Simulation summary

Compound	Space group	Case	Method	Remark	Theoretical bandgap energy [eV]	lab value
zircon-type HfSiO4 (1 1 0) surface	-	4.6 Å thin film	PBE0@PBE	-	6.56	bulk HfSiO4 (amorphous): band gap = 6.0 eV
3R-MoS2	R3m	sheet, 5 layers	RPBE	-	0.83	-
Cd2TeSe	No. 115	-	PBEsol0	-	1.82	-
Al4C2Si	-	(11-20) thin film, thickness ≈ 7 Å, indices referred to the ordered cell, Sn substituted for the outermost Si	DFT-PBE	doubtful: the gap is so narrow that the bands may be crossed or inverted	0.08	-
AgCuGa2O4	P-6m2	(11-20) surface, 7.5 Å film	DFT-PBEsol	-	0.43	-
TaHfN2 (11-20) surface	No. 187	4.6 Å thin film	vdW-DF2	-	0.00	-
AlGa2P3 (11-20) surface	No. 156	7.8 Å thin film	DFT-PBE	-	1.34	-
beta-Ga2O3 (1 0 0) surface	No. 12	11.8 Å thin film	HSE06@PBE	-	4.19	bulk Ga2O3 (β, C2/m): optical gap = 4.7 eV (single crystal, (100) face, UV transmission)